[r2SCAN] cubic Gd2MgTe4 (Fd-3m): net moment = 0.0 μB per atom
[r2SCANh] SrBiO2I (Cmcm): net moment = 0.0 μB per atom